Simulation summary

monoclinic C18H16S2 (P2_1/c), at a pressure of 1.5 GPa
functional: TASK
remark: doubtful
orientationally averaged effective hole mass (harmonic average): 3.106 m_e

YAgSe2 (C2/m), +3% biaxial strain in the (100) plane
functional: TPSSh
theoretical VBM–CBM gap: 2.51 eV

trigonal AsGaIn5N5 (P3m1)
functional: vdW-DF2
DOS near E_F (about ±0.4 eV): 0.125 states/eV per atom

hexagonal intermetallic TiZnAl (P6_3/mmc), +2% [1-100] uniaxial strain
functional: hybrid DFT (HSE06)
V/N: 15.6 Å3/atom

cubic cesium sodium ytterbium iodide (Cs2NaYbI6) (Fm-3m)
functional: mBEEF
V/N: 46.3 Å3/atom

monoclinic As2MgO8Sn (C2/m)
functional: MACE-MPA-0+D3(BJ) (machine-learned potential)
Voigt–Reuss–Hill shear modulus: 49.15 GPa
VRH-averaged elastic modulus E: 120.5 GPa
Hill-averaged Poisson ratio: 0.226
polycrystalline longitudinal elastic wave velocity v_l: 5.465 km s⁻¹
transverse elastic wave velocity in the polycrystal: 3.251 km s⁻¹
Debye temperature from elastic constants: 461.5 K

tetragonal intermetallic Nb6WPd (I4/mmm)
functional: DFT (PBEsol)
V/N: 16.9 Å3/atom

trigonal AsB3P2 (P3m1)
functional: DFT (r2SCAN)
lattice parameter a: 3.266 Å
lattice parameter c: 8.000 Å
volumetric mass density: 3.805 g cm⁻³
average nearest-neighbor distance ⟨d_NN⟩: 1.973 Å